At the DD-r2SCAN level, a fluorine–antimony defect pair (F_i–Sb_Si) in diamond cubic silicon (net spin moment: 0 μB for charge +2, 1 μB for charge +1) (remark: one charge is never the lowest (negative U); the pair isn't bound at some charges; such barriers missed their lab check, and real ones can be far lower) shows a classical barrier for hole capture at charge state +1 (configuration-coordinate diagram) of 0.14 eV.
According to HISS, a fluorine–lithium defect pair (F_i–Li_Zn) in IGZO (#10) (ordered cation arrangement, net magnetization 1 μB (q = -1), 0 μB (q = -2)) (remark: the pair isn't bound at some charges; such barriers missed their lab check, and real ones can be far lower) has a classical electron capture barrier at charge -1 from the configuration coordinate diagram of 0.02 eV, a Marcus activation energy for electron capture by the defect in charge state -1 of 0.04 eV and a Marcus hole-capture barrier, q = -2 of 0.04 eV.
At the HISS level, a phosphorus-for-oxygen substitution (PO) in wurtzite zinc oxide (net magnetization 0 μB (q = +5), 1 μB (q = +4), metastable geometry for q = +5) (remark: it has rearranged away from the named sites; the same atoms are lower as another defect; one charge is never the lowest (negative U); an unsure charge correction; such barriers missed their lab check, and real ones can be far lower) shows a classical barrier for hole capture at charge state +4 (configuration-coordinate diagram) of 0.09 eV.
At the HISS level, N on O's site in alpha-Al2O3 (R-3c) (net spin 1 μB at charge +4 and 0 μB at charge +3) (remark: it has rearranged away from the named sites; the same atoms are lower as another defect; an unsure charge correction; such barriers missed their lab check, and real ones can be far lower) shows a classical barrier for hole capture at charge state +3 (configuration-coordinate diagram) of 0.17 eV and a Marcus hole-capture barrier, q = +3 of 0.17 eV.
At the r2SCAN level, a vacancy–carbon defect pair (VSi–CSi) in 4H-silicon carbide (Si(h)–Si(h) pair, M = 1 μB (q = +1), M = 0 μB (q = 0)) (remark: the same atoms are lower as another defect; may be a broken-symmetry spin state; the spin is unsure; such barriers missed their lab check, and real ones can be far lower) shows a classical barrier for hole capture at charge state 0 (configuration-coordinate diagram) of 0.07 eV.
At the r2SCAN level, C on O's site next to Sn on Hf's site in monoclinic HfO2 (P21/c) (on the O site with 3 Hf neighbours at a mean 2.08 Å, net spin 1 μB at charge +1 and 2 μB at charge 0) (remark: one charge is never the lowest (negative U); the spin is unsure; one vibration describes it poorly; from an extrapolated curve; such barriers missed their lab check, and real ones can be far lower) shows a classical electron capture barrier at charge +1 from the configuration coordinate diagram of 0.43 eV and a Marcus activation energy for electron capture by the defect in charge state +1 of 0.04 eV.
At the HISS level, a platinum-for-zirconium substitution (PtZr) in monoclinic zirconia (net magnetization 1 μB (q = -1), 0 μB (q = -2), metastable geometry for q = -1) (remark: one charge is never the lowest (negative U); the host also self-traps holes; from an extrapolated curve; such barriers missed their lab check, and real ones can be far lower) shows a classical barrier for hole capture at charge state -2 (configuration-coordinate diagram) of 0.82 eV.
According to HSE06, an iron-for-titanium substitution (FeTi) in rutile titanium dioxide (net spin moment: 4 μB for charge 0, 5 μB for charge -1) (remark: depends on the cell's size; such barriers missed their lab check, and real ones can be far lower) has a classical electron capture barrier at charge 0 from the configuration coordinate diagram of 0.36 eV.
According to HSE06, a vacancy–aluminum defect pair (VN–AlSi) in beta-silicon nitride (on N bonded to 3 Si at 1.74 Å on average, magnetization 1 μB per cell at charge -1 and 0 μB per cell at charge -2) (remark: the pair isn't bound at some charges; such barriers missed their lab check, and real ones can be far lower) has a classical electron capture barrier at charge -1 from the configuration coordinate diagram of 0.27 eV and a Marcus activation energy for electron capture by the defect in charge state -1 of 0.28 eV.
According to HSE06, a vacancy–sulfur defect pair (VGa–SO) in monoclinic gallium oxide (CN(Ga site) = 4 O at 1.84 Å on average, CN(O site) = 3 Ga at 1.87 Å on average, total moment 0 μ_B in the +1 charge state and 1 μ_B in the 0 charge state) (remark: one charge is never the lowest (negative U); the same atoms are lower as another defect; it has rearranged away from the named sites; the host also self-traps holes; such barriers missed their lab check, and real ones can be far lower) has a classical barrier for hole capture at charge state 0 (configuration-coordinate diagram) of 0.37 eV.
According to DD-r2SCAN, Rh on Ga's site in zinc-blende GaAs (F-43m) (net spin 2 μB at charge 0 and 3 μB at charge -1) (remark: the spin is unsure; the carrier changes its orbital on the way; from an extrapolated curve; such barriers missed their lab check, and real ones can be far lower) has a classical barrier for hole capture at charge state -1 (configuration-coordinate diagram) of 0.62 eV.
According to DD-r2SCAN, Si on Hf's site in HfZrO4 (Pc) (net spin 0 μB at charge 0 and 1 μB at charge -1, in a metastable form at charge -1) (remark: it has rearranged away from the named sites; from an extrapolated curve; such barriers missed their lab check, and real ones can be far lower) has a classical electron capture barrier at charge 0 from the configuration coordinate diagram of 0.02 eV and a Marcus activation energy for electron capture by the defect in charge state 0 of 0.03 eV.
According to DD-r2SCAN, a nitrogen-for-oxygen substitution (NO) in cubic yttrium oxide (#206) (net magnetization 1 μB (q = +4), 2 μB (q = +3), metastable geometry for q = +3) (remark: it has rearranged away from the named sites; one charge is never the lowest (negative U); the host also self-traps holes; such barriers missed their lab check, and real ones can be far lower) has a classical barrier for hole capture at charge state +3 (configuration-coordinate diagram) of 1.55 eV and a Marcus hole-capture barrier, q = +3 of 1.29 eV.
According to HSE06, a silicon-site vacancy (VSi) in zircon-type ZrSiO4 (net magnetization 1 μB (q = -1), 0 μB (q = -2), metastable geometry for q = -2) (remark: one charge is never the lowest (negative U); one vibration describes it poorly; from an extrapolated curve; such barriers missed their lab check, and real ones can be far lower) has a classical barrier for hole capture at charge state -2 (configuration-coordinate diagram) of 0.98 eV.
At the DD-r2SCAN level, an osmium-for-aluminum substitution (OsAl) in wurtzite aluminum nitride (#186) (net spin moment: 3 μB for charge -2, 2 μB for charge -3) (remark: such barriers missed their lab check, and real ones can be far lower) shows a classical electron capture barrier at charge -2 from the configuration coordinate diagram of 0.01 eV and a Marcus activation energy for electron capture by the defect in charge state -2 of 0.01 eV.
At the r2SCAN level, a cobalt-for-lanthanum substitution (CoLa) in A-type lanthanum oxide (net spin moment: 5 μB for charge +3, 6 μB for charge +2) (remark: the same atoms are lower as another defect; may be a broken-symmetry spin state; the spin is unsure; one charge would lose its carrier to a band; the host also self-traps holes; from an extrapolated curve; such barriers missed their lab check, and real ones can be far lower) shows a classical barrier for hole capture at charge state +2 (configuration-coordinate diagram) of 0.25 eV and a Marcus hole-capture barrier, q = +2 of 0.24 eV.